Simulation summary

With DFT-r2SCAN, we obtain for O incorporated on the N sublattice in C₄NNb₅ [R3̄m] (1 of 4 replaced) a density of states within about 0.4 eV of the Fermi level of 0.363 states/eV per atom.

Calculations on N incorporated on the S sublattice in Pt₄SSe₆Te [P1] (1 of 4 replaced) with GFN1-xTB (tight binding) yield a density of states within about 0.4 eV of the Fermi level of 0.296 states/eV per atom.

Calculations on the P₂Sr (0 0 1) surface [P2₁/c] (slab thickness = 8.9 Å) with DFT-HSE06 (remark: doubtful: the cells may differ in a second way, such as a distortion that only some of them made, so their differences needn't come from the stated change) yield an electron affinity of 2.95 eV.

Calculations on Pt incorporated on the Ir sublattice in Fe₃Ir [P4/mmm] (1 of 8 replaced) with DFT-r2SCAN yield a density of states within about 0.4 eV of the Fermi level of 0.448 states/eV per atom, a spin polarisation near the Fermi level of -36.77 %, a net spin moment of the cell of 76.67 μB and a largest spin moment on one atom of 3.113 μB.

Calculations on the (001) surface of V3Mo [Cmcm] (6.4 Å film) with DFT-r2SCAN yield a density of states within about 0.2 eV of the Fermi level of 1.193 states/eV per atom.

Calculations on Al incorporated on the Sb sublattice in BiSbZr₆ [Pm3̄] (1 of 8 replaced) with DFT-r2SCAN yield a lattice constant a of 5.648 Å, a mean distance from the doped site to its 12 nearest neighbours of 3.128 Å and a change in volume per atom of -0.191 %.

Calculations on the (100) surface of Al2BAs3 [I-4m2] (3.8 Å film) with DFT (LDA) yield an electron affinity of 4.12 eV.

With mBEEF, we obtain for As substituting for N (next to 3 Ca, 2 Hf and 1 Zr) in Ca3HfZr2N6 [C2/m] (1 in 18) (remark: doubtful: it includes the strain energy of another functional's geometry) a substitution energy of 3.50 eV.

Calculations on AsBaSb [P3m1] with DFT-PBEsol yield a formation energy of -0.74 eV per atom.

With r²SCAN+SOC, we obtain for the AgCa₂GaN (0 1 0) surface [P2₁/m] (slab thickness = 7.2 Å) (remark: doubtful: it includes the strain energy of another functional's geometry) a surface energy of 0.98 J/m².

With BEEF-vdW, we obtain for the C₂Nb₂Zr (1 0 0) surface [Immm] (slab thickness = 8.1 Å) a density of states within about 0.2 eV of the Fermi level of 0.614 states/eV per atom.

With DFT-r2SCAN, we obtain for the (11-20) surface of V2CGe [P63/mmc] (7.4 Å film) a density of states within about 0.2 eV of the Fermi level of 0.724 states/eV per atom.

With HISS, we obtain for the AlFe₂ (1 1 0) surface [I4₁/amd] (slab thickness = 5.0 Å) a net magnetic moment of 1.91 μB per atom.

Calculations on Ga₂MoNb₂ [P4/mbm] with HISS yield a theoretical band gap of 0.00 eV.

With DFT-r2SCAN, we obtain for a neutral Zr vacancy (next to 8 Rh) in Zr3RuRh2 [P4/mmm] (24-atom cell, from the pure elements) (remark: doubtful) a formation energy of 2.33 eV.

Calculations on Cl₃CrRb [C2/c] with MACE-MPA-0 (machine-learned potential) (remark: not the ground state) yield a formation energy of -1.49 eV per atom.